First-principles data

We ran BEEF-vdW on monoclinic ordered HfSe1.75S0.25 (No. 8) and found that its directionally averaged hole effective mass (harmonic mean) is 0.284 m_0. We ran vdW-DF-cx on orthorhombic BaCdLa2O5 (No. 71) and found that its directionally averaged hole effective mass (harmonic mean) is 1.051 m_0. We ran optB88-vdW on tetragonal ordered Cd0.25Hg0.5Zn0.25S (No. 121) and found that its directionally averaged hole effective mass (harmonic mean) is 0.140 m_0. We ran PBEsol on rhombohedral Pb3Hg2Se5 (No. 160) and found that its directionally averaged hole effective mass (harmonic mean) is 0.519 m_0.